DFT results

* Mn<sub>3</sub>FeNi<sub>2</sub> (P4/mmm): PBEsol+DMFT largest lasting moment of a d shell in the paramagnet 3.587 μB, largest instantaneous moment of a d shell 3.730 μB